First-principles data

Ta3CdP2S2 in P-62m | r²SCAN | degree of flatness of the equilibrium particle shape 5.24 | fractional area of the dominant set of symmetry-equivalent faces on the Wulff polyhedron 70 % | mean surface energy of the equilibrium morphology 0.62 J m-2 | formation energy E_f of 5 nm NPs -0.844 eV atom⁻¹
Cd₂Zn₂PSe₂I in #7 | r2SCAN+rVV10 | heat of formation -0.6 eV atom⁻¹
Cs₂₀As₄PoS₁₅F₈ in #8 | HSEsol | heat of formation -1.5 eV atom⁻¹
Sr₁₀Ca₂Ga₄Al₁₀O₃₂Te in #82, Be incorporated on the Al sublattice | the study of a defect (r2SCAN, against HSE06's band edges, with one trapped carrier's self-interaction removed) | dopant E_form (mid-gap Fermi level) 0.34 eV
Ca₂SnGe₃O₉ in #2, neutral Ge vacancy, Ge-rich limit | r²SCAN | E_form 4.5 eV
Li₈HfO₆ in #148, (0001) facet | RPBE | RPBE adsorption energy of C 5.28 eV
Ga₂V₄O₉ in #165 | r²SCAN | heat of formation -2.5 eV atom⁻¹
Sm3Sc2Pt3 in P63/mcm, (11-22) surface | r²SCAN | WF 3.2 eV
Hf₃C₂ in #70 | r²SCAN | net spin moment 0.0 μB/atom
Ca7Bi2TeI6 in P-31m, (0001) surface | r²SCAN | surface formation energy 0.3 J m-2
NiCoSn₂O₆ in #148 | r2SCAN+U | heat of formation -1.6 eV atom⁻¹
CuInHfS₄ in #74 | r2SCAN+rVV10 | modulus of rigidity 35 GPa | Young modulus 92 GPa